[r2SCAN+rVV10] C10H18O10Sr [P-1, No. 2]: mean Bader basin volume (Sr) = 16.4 Å³, mean Bader basin volume (H) = 4.8 Å³, mean Bader basin volume (C) = 7.0 Å³, mean Bader basin volume (O) = 16.8 Å³
[r2SCAN+U] cobalt(III) phosphate [Pna2_1, No. 33]: mean Bader basin volume (Co) = 9.9 Å³, mean Bader basin volume (P) = 2.8 Å³, mean Bader basin volume (O) = 18.3 Å³
[DFT-r2SCAN] NaCrPu2N4 [Cmcm, No. 63]: mean Bader basin volume (Na) = 10.6 Å³, mean Bader basin volume (Cr) = 10.3 Å³, mean Bader basin volume (Pu) = 17.9 Å³, mean Bader basin volume (N) = 16.5 Å³
[DFT-r2SCAN] Hf5PdSn3 [P6_3/mcm, No. 193]: mean Bader basin volume (Hf) = 16.5 Å³, mean Bader basin volume (Pd) = 21.2 Å³, mean Bader basin volume (Sn) = 27.8 Å³
[r2SCAN+rVV10] CdAu2Br8 [C2/c, No. 15]: mean Bader basin volume (Cd) = 17.0 Å³, mean Bader basin volume (Au) = 21.4 Å³, mean Bader basin volume (Br) = 34.2 Å³
[DFT-r2SCAN] Ba2Zn4Ga3Al [P-4m2, No. 115]: mean Bader basin volume (Ba) = 26.1 Å³, mean Bader basin volume (Zn) = 20.4 Å³, mean Bader basin volume (Ga) = 22.6 Å³, mean Bader basin volume (Al) = 18.3 Å³
[r2SCAN+rVV10] Zn3InSb3 [R-3]: mean Bader basin volume (Zn) = 17.1 Å³, mean Bader basin volume (In) = 22.8 Å³, mean Bader basin volume (Sb) = 33.9 Å³
[r2SCAN+rVV10] KNa(SH)2 [C2/m]: mean Bader basin volume (K) = 21.2 Å³, mean Bader basin volume (Na) = 9.8 Å³, mean Bader basin volume (H) = 6.7 Å³, mean Bader basin volume (S) = 34.9 Å³
[DFT-r2SCAN] BiU2N2 [I4/mmm]: mean Bader basin volume (Bi) = 35.4 Å³, mean Bader basin volume (U) = 19.1 Å³, mean Bader basin volume (N) = 12.0 Å³
[DFT-r2SCAN] Y3RhSi2 [Pnma, No. 62]: mean Bader basin volume (Y) = 17.1 Å³, mean Bader basin volume (Rh) = 24.5 Å³, mean Bader basin volume (Si) = 30.0 Å³
[DFT-r2SCAN] K2SiO3 [P21/c]: mean Bader basin volume (K) = 20.1 Å³, mean Bader basin volume (Si) = 2.9 Å³, mean Bader basin volume (O) = 18.6 Å³
[r2SCAN+rVV10] Ca3SnBr8 [R-3m, No. 166]: mean Bader basin volume (Ca) = 13.8 Å³, mean Bader basin volume (Sn) = 23.3 Å³, mean Bader basin volume (Br) = 40.3 Å³
[r2SCAN+rVV10] FrSnP [P6_3mc, No. 186]: mean Bader basin volume (Fr) = 39.8 Å³, mean Bader basin volume (Sn) = 32.4 Å³, mean Bader basin volume (P) = 30.1 Å³
[r2SCAN+rVV10] Ag2PS5 [Cm]: mean Bader basin volume (Ag) = 21.4 Å³, mean Bader basin volume (P) = 10.5 Å³, mean Bader basin volume (S) = 24.4 Å³
[DFT-r2SCAN] CaAuIn6 [P4/mmm, No. 123]: mean Bader basin volume (Ca) = 17.8 Å³, mean Bader basin volume (Au) = 26.3 Å³, mean Bader basin volume (In) = 27.7 Å³
[r2SCAN+U] Li3Cr2O5 [P-1, No. 2]: mean Bader basin volume (Li) = 2.9 Å³, mean Bader basin volume (Cr) = 7.1 Å³, mean Bader basin volume (O) = 12.5 Å³
[r2SCAN+U] hexagonal YMO [P6_3cm, No. 185]: mean Bader basin volume (Y) = 11.9 Å³, mean Bader basin volume (Mn) = 9.3 Å³, mean Bader basin volume (O) = 13.7 Å³
[DFT-r2SCAN] SrMg2Au3 [Cmcm, No. 63]: mean Bader basin volume (Sr) = 20.7 Å³, mean Bader basin volume (Mg) = 6.4 Å³, mean Bader basin volume (Au) = 34.4 Å³
[DFT-r2SCAN] Ag3Zn3Ga2 [C2/m, No. 12]: mean Bader basin volume (Ag) = 18.1 Å³, mean Bader basin volume (Zn) = 14.6 Å³, mean Bader basin volume (Ga) = 16.1 Å³
[r2SCAN+rVV10] C6H17NO2P2 [P-1, No. 2]: mean Bader basin volume (C) = 11.6 Å³, mean Bader basin volume (H) = 6.0 Å³, mean Bader basin volume (P) = 4.9 Å³, mean Bader basin volume (O) = 19.0 Å³, mean Bader basin volume (N) = 12.6 Å³
[r2SCAN+U] BaMo(PO4)2 [P-3, No. 147]: mean Bader basin volume (Ba) = 24.5 Å³, mean Bader basin volume (Mo) = 10.5 Å³, mean Bader basin volume (P) = 2.8 Å³, mean Bader basin volume (O) = 15.3 Å³
[DFT-r2SCAN] SmIrIn [P-62m]: mean Bader basin volume (Sm) = 18.2 Å³, mean Bader basin volume (Ir) = 27.1 Å³, mean Bader basin volume (In) = 20.3 Å³
[r2SCAN+U] Sr2La2MgMnO8 [Pmm2, No. 25]: mean Bader basin volume (Sr) = 15.9 Å³, mean Bader basin volume (La) = 18.2 Å³, mean Bader basin volume (Mg) = 4.3 Å³, mean Bader basin volume (Mn) = 6.4 Å³, mean Bader basin volume (O) = 13.3 Å³
[r2SCAN+rVV10] Nb2RhSe6 [C2/m]: mean Bader basin volume (Rh) = 18.2 Å³, mean Bader basin volume (Nb) = 12.8 Å³, mean Bader basin volume (Se) = 25.5 Å³